We ran r²SCAN with HSE06 band edges on ScGa₃/3C-SiC(001) (remark: this method failed its lab check) and found that its n-type SBH is 0.16 eV and its p-type SBH is 2.06 eV.
We ran r²SCAN with HSE06 band edges on Sc₃CoC₄/AlSb(001) (remark: this method failed its lab check) and found that its n-type SBH is 0.83 eV and its p-type SBH is 0.74 eV.
We ran r²SCAN+rVV10 on Pm-3m Pd3Sn(100) on I4/mmm SnF4(001) (remark: this method failed a lab check: work of separation) and found that its work of separation per unit area is 0.60 J m⁻².
We ran r²SCAN with hybrid band edges on the a-Hf₀.₈Ti₀.₂O₂/GaN interface (remark: a learned potential made the glass) and found that its valence band offset (barrier for holes from GaN into Hf₀.₈Ti₀.₂O₂) is 1.183 eV.
When ScNbO₄(110) covered by rhombohedral LaAlO₃(112̄0) is calculated with r²SCAN+rVV10, the work of separation per unit area is 1.97 J m⁻², the closest atomic contact across the interface is 1.88 Å and the interface dipole is 0.36 eV.
We ran r²SCAN+rVV10 on Pm-3m MgAu(110) on Amm2 KNbO3(010) (remark: this method failed a lab check: work of separation) and found that its work of separation per unit area is 1.34 J m⁻².
When F-43m ZnTe(100) on I-42d MgGeAs2(001) is calculated with r²SCAN+rVV10, the minimum atom–atom separation across the interface is 2.40 Å.
When RuO2 on 3C-SiC(001) is calculated with DFT-r2SCAN, the interface energy is -3.27 J m⁻².